Simulation summary

Calculations on Li4ZrS4 (I-42m) with PBEsol yield a lowest zone-center optical phonon frequency (negative if imaginary) of 113.1 cm-1, a direction-averaged optical dielectric constant of 4.097, a polarization-averaged long-wavelength refractive index of 2.024 and an optical anisotropy Δn (n$_e$ − n$_o$) of -0.006.
With r2SCAN+rVV10, we obtain for GeNb$_3$C$_3$Sn (Pmm2) a lowest zone-center optical phonon frequency (negative if imaginary) of 39.03 cm-1.
With r2SCAN, we obtain for Ag2AlGaS4 (I-4) a lowest zone-center optical phonon frequency (negative if imaginary) of 35.96 cm-1, a direction-averaged optical dielectric constant of 5.715, a polarization-averaged long-wavelength refractive index of 2.391 and an optical anisotropy Δn (n$_e$ − n$_o$) of -0.068.
With HSE06, we obtain for WPtSrO$_6$ (P312) a lowest zone-center optical phonon frequency (negative if imaginary) of 100.1 cm-1.
Calculations on TaZrTiSe$_6$ (P3m1) (+1.5% (0001) biaxial strain) with rVV10 yield a lowest zone-center optical phonon frequency (negative if imaginary) of 21.39 cm-1.
Calculations on fluorite-type In$_2$Pt (-1.2% (111) biaxial strain) with LDA yield a lowest zone-center optical phonon frequency (negative if imaginary) of 149.6 cm-1.
Calculations on Al$_2$PtTi (Fm$\bar{3}$m) with PET-OMat-S (machine-learned potential) yield a lowest zone-center optical phonon frequency (negative if imaginary) of 128.9 cm-1.
Calculations on TaAlCa$_2$O$_6$ (Fm$\bar{3}$m) with SG4 yield a lowest zone-center optical phonon frequency (negative if imaginary) of -190.4 cm-1, a direction-averaged optical dielectric constant of 4.426, a polarization-averaged long-wavelength refractive index of 2.104 and an optical anisotropy Δn (n$_e$ − n$_o$) of 0.000.
With LDA, we obtain for O (P42/mnm) (at 1.5 GPa) a lowest zone-center optical phonon frequency (negative if imaginary) of -25.92 cm-1.
Calculations on Sc$_4$As$_3$S (Cmmm) with PET-MAD-S 1.6 (machine-learned potential) yield a lowest zone-center optical phonon frequency (negative if imaginary) of 101.7 cm-1.
Calculations on W$_2$BiKO$_8$ (I$\bar{4}$) (at the lattice parameters of AgBiW$_2$O$_8$) with r2SCAN yield a lowest zone-center optical phonon frequency (negative if imaginary) of 51.24 cm-1, a direction-averaged optical dielectric constant of 4.488, a polarization-averaged long-wavelength refractive index of 2.118 and an optical anisotropy Δn (n$_e$ − n$_o$) of -0.058.
Calculations on AlCdCuS$_3$ (Cm) (+2% (001) biaxial strain) with HSE06 yield a lowest zone-center optical phonon frequency (negative if imaginary) of 64.23 cm-1.